Calculated properties

## the Si vacancy on Si-terminated C49 HfSi2(021), ideal cut
r²SCAN results
remark: not checked against measurements; another, rearranged cut of this plane is lower; this ideal face wouldn't be stable in equilibrium
effective formation energy at 300 °C relative to the stoichiometric bulk crystal: 0.54 eV

## trinickel silicide in Pm-3m, Ni–vacancy pair on the Si sublattice
RPBE results
remark: the same calculation in r2SCAN missed its lab check on diffusion in compounds; uses lower magnetic states in which it wasn't relaxed
effective defect formation energy in the stoichiometric compound at 300 °C: 2.91 eV

## Ti vacancy on Al/Ti-terminated L10 TiAl(101), unreconstructed surface
RPBE results
remark: not checked against measurements; uses lower magnetic states in which it wasn't relaxed
effective formation energy at 300 °C relative to the stoichiometric bulk crystal: 0.87 eV

## Ru adatom on RuSi(210) (CsCl-type, Si-terminated), without reconstruction, thermodynamically most stable termination
GGA-PBEsol results
remark: not checked against measurements; uses lower magnetic states in which it wasn't relaxed; this ideal face wouldn't be stable in equilibrium
effective formation energy at 300 °C relative to the stoichiometric bulk crystal: 1.05 eV